Simulation summary

At the r²SCAN+rVV10 level, the reaction Zn* + 2 F* + HCOOH(g) → ZnF(HCOO)(g) + HF(g) at the added Zn atom (originally bonded to 5 F) on (110) surface of ZnF2 with one extra ZnF2 unit (lateral cell area of 1.65 nm²) (remark: this method missed its lab check on which materials etch) shows an overall reaction energy, normalised to the number of atoms removed of 2.39 eV.
At the HSE06-D3(BJ)//r²SCAN+rVV10 level, the reaction Ti* + 4 F* + SiI4(g) → Ti vacancy + TiF3I(g) + SiFI3(g) at a top Ti atom (originally bonded to 4 O and 2 F) on fluorinated anatase TiO2(101) at 10.3 F/nm² (lateral cell area of 1.16 nm²) (remark: r2SCAN+rVV10 missed its lab check on which materials etch) shows an overall reaction energy, normalised to the number of atoms removed of 3.52 eV.
At the rev-vdW-DF2//r²SCAN+rVV10 level, the etch reaction ScF3(s) + en(g) → ScF3(en)(g) (en = ethylenediamine) of solid ScF3 (space group Pm-3m) (remark: only r2SCAN+rVV10 has a lab check's verdict) shows an overall reaction energy, normalised to the number of atoms removed of 1.24 eV.
According to r²SCAN+rVV10, the reaction Ca* + 2 F* + 2 Zn(C2H5)2(g) → Ca vacancy + Ca(C2H5)2(g) + 2 ZnF(C2H5)(g) at a top Ca atom (originally bonded to 7 F) on CaF2 (111) surface (lateral cell area of 1.52 nm²) (remark: this method missed its lab check on which materials etch) has an overall reaction energy, normalised to the number of atoms removed of 9.71 eV.